First-principles data

PBEsol gives a P substitutional on S (PS) (4-fold site) in Cs2S3 (space group No. 9) (on 1 of 18 sublattice sites) a lattice constant a of 7.618 angstrom, a unit-cell edge length b of 10.94 angstrom, a c of 7.994 angstrom, an average distance from the dopant site to its 2 nearest neighbors of 2.084 angstrom and a relative change in volume per atom of 0.557 %.
LDA gives the (001) surface of Hf2N2O (space group No. 15) (d_slab = 7.2 Å) (remark: doubtful: it includes the strain energy of another functional's geometry) an E_surf of 1.38 J/m^2.
PBE gives a neutral Al interstitial in GaAl3B2N6 (space group Cm) (36-atom cell) a cell spin magnetic moment of 1 μ_B and a largest local spin magnetic moment μ_spin of 0.183 μ_B.
PBE gives the (110) surface of NiCu2Al (space group No. 216) (d_slab = 4.0 Å) a work function of 4.59 eV.
PBE+D3(BJ) predicts that an atomically thin sheet of γ-GaSe (2-layer-thick film) has a cleaving energy of 0.32 J/m^2.
PBE gives an O substitutional on N (ON) (next to 3 Mo and 3 W) in TaW2Mo2N5 (space group No. 156) (on 1 of 20 sublattice sites) a DOS within ~0.4 eV of EF of 0.459 states/eV per atom.
LDA predicts that Cr2AsSb (space group No. 31) has a DOS within ~0.2 eV of EF of 0.523 states/eV per atom, an electron spin polarization in an energy window around EF of -20.51 % and a largest local spin magnetic moment μ_spin of 2.759 μ_B.
PBE predicts that the (110) surface of chalcopyrite CdGeAs2 (space group I-42d) (6.3 Å film) (remark: doubtful: it includes the strain energy of another functional's geometry) has an E_surf of 0.50 J/m^2.
r2SCAN predicts that the (110) surface of Ba2AgSb (space group No. 225) (d_slab = 14.8 Å) has a calculated energy band gap of 0.45 eV.
PBEsol gives the (110) surface of HfZrC2 (space group P4/mmm) (7.0 Å film) a mean NN distance of 2.264 angstrom, a film thickness (nucleus to nucleus) of 4.602 angstrom and a separation of the closest pair of atoms of 2.217 angstrom.
PBE predicts that CsKNO8Br (space group No. 22) (remark: doubtful: the average over energy may be far from the value at the Fermi level itself, and can even change the other way) has a DOS within ~0.4 eV of EF of 0.635 states/eV per atom.
PBE0 predicts that a neutral Se vacancy (site 1 of 3) in Sn2PtS3Se3 (space group Cm) (36-atom cell) has a calculated largest gap near EF of 1.970 eV and a calculated electronic gap between occupied and empty levels of 1.970 eV.